Computed values

Within ωB97M-V/SMD//B3LYP-D4, the aqueous-phase scission of the Si–Si bond in SiH3-SiH3 (a molecular model of silicon) by HCl (direct mechanism with no adduct intermediate, 3 additional explicit waters, preformed etchant complex at 1 mol/L) (remark: this method missed its lab check; the change with temperature is unreliable) is found to have an activation free energy at 80 °C (largest rise from the reactants or any earlier minimum) of 138.0 kJ mol⁻¹ and a log10 k (Eyring, per bond, k in s⁻¹, 80 °C, 1 M preassociated etchant) of -7.6.
F⁻ attack on a Si(CH2SiH3)(OH)2-NHSiH3 cluster representing SiCN with Si–N bond rupture in aqueous medium (1 M etchant, 3 more waters treated explicitly, associative channel) was studied in ωB97M-V/SMD//B3LYP-D4 (remark: this method missed its lab check; the change with temperature is unreliable; ωB97M-V's Si-N barriers are far below those from measured etch rates), where its activation free energy at 80 °C (largest rise from the reactants or any earlier minimum) equals 93.9 kJ mol⁻¹ and its log10 of the reaction rate per bond in 1/s from the Eyring equation at 80 °C with 1 M etchant equals -1.0.
Within ωB97M-V/SMD//B3LYP-D4, the aqueous cleavage of the Si-O bond of Si(OCH3)2(CH=CH2)-OCH3 by OH⁻ (3 further explicit waters, etchant at 1 mol/L, associative path) (remark: this method missed its lab check; the change with temperature is unreliable) is found to have an activation free energy at 80 °C (largest rise from the reactants or any earlier minimum) of 80.4 kJ mol⁻¹ and a log10 of the reaction rate per bond in 1/s from the Eyring equation at 80 °C with 1 M etchant of 1.0.
Within ωB97M-V/SMD//B3LYP-D4, the aqueous reaction SiF2NH(SiH2NH)2 (ring cluster model of silicon nitride) + OH⁻ with Si–N cleavage at SiF2-NH (1 M etchant, 3 more waters treated explicitly, associative channel) (remark: this method missed its lab check; the change with temperature is unreliable; ωB97M-V's Si-N barriers are far below those from measured etch rates) is found to have an activation free energy at 80 °C (largest rise from the reactants or any earlier minimum) of 64.8 kJ mol⁻¹ and a log10 of the reaction rate per bond in 1/s from the Eyring equation at 80 °C with 1 M etchant of 3.3.
Within ωB97M-V/SMD//B3LYP-D4, the aqueous cleavage of the Si-O bond of Si(OSiH3)2(CH3)-OSiH3 (a cluster model of a low-k organosilicate) by NH2OH (by its O) (1 M etchant, 3 more waters treated explicitly, associative channel) (remark: this method missed its lab check; the change with temperature is unreliable) is found to have an activation free energy at 80 °C (largest rise from the reactants or any earlier minimum) of 109.1 kJ mol⁻¹ and a log10 of the reaction rate per bond in 1/s from the Eyring equation at 80 °C with 1 M etchant of -3.3.
Within ωB97M-V/SMD//B3LYP-D4, the aqueous cleavage of the Ge-Cl bond of Ge(OH)3-Cl by H2O2 (keeping its O-O bond) (1 M etchant, 3 more waters treated explicitly, associative channel) (remark: this method missed its lab check; the change with temperature is unreliable) is found to have an activation free energy at 80 °C (largest rise from the reactants or any earlier minimum) of 63.8 kJ mol⁻¹ and a log10 of the reaction rate per bond in 1/s from the Eyring equation at 80 °C with 1 M etchant of 3.4.
F⁻-assisted hydrolysis of the Si–N bond in the silicon nitride cluster model SiF3-NHSiH3 in aqueous solution (1 M etchant, 3 more waters treated explicitly, associative channel) was studied in ωB97M-V/SMD//B3LYP-D4 (remark: this method missed its lab check; the change with temperature is unreliable; another path, with a much lower barrier, may be taken instead; ωB97M-V's Si-N barriers are far below those from measured etch rates), where its activation free energy at 80 °C (largest rise from the reactants or any earlier minimum) equals 73.1 kJ mol⁻¹ and its log10 of the reaction rate per bond in 1/s from the Eyring equation at 80 °C with 1 M etchant equals 2.1.
Within ωB97M-V/SMD//B3LYP-D4, the aqueous cleavage of the Si-As bond of SiH2(OH)-AsH2 (a cluster model of arsenic-doped silicon) by HF (1 M etchant, 3 more waters treated explicitly, associative channel) (remark: this method missed its lab check; the change with temperature is unreliable) is found to have an activation free energy at 80 °C (largest rise from the reactants or any earlier minimum) of 66.6 kJ mol⁻¹ and a log10 of the reaction rate per bond in 1/s from the Eyring equation at 80 °C with 1 M etchant of 3.0.